Substitutional Zn in diamond (carbon) (charge-neutral, N↑ − N↓ = 2) was studied in HSE06 (remark: rough, as its spin state depends on the k-points), where its distance from Zn to C (the nearest C) equals 1.76 Å, its stretching force constant between Zn and C (the nearest C) equals 28.0 eV/Å², its distance from Zn to C (the 2nd to 4th nearest C) equals 1.81 Å and its stretching force constant between Zn and C (the 2nd to 4th nearest C) equals 17.8 eV/Å².